Simulation summary

r2SCAN+rVV10 predicts that the ligand transfer O* + Hhfac → O-H* + hfac*, which hands hfac to a top Sn atom (originally bonded to 5 O) on pristine rutile SnO2(110) (cell area 1.29 nm²) (remark: sensitive to the slab's thickness) has an O-Sn distance of the newly formed bond in the product of 2.11 Å and a H-O distance of the newly formed bond in the product of 0.97 Å.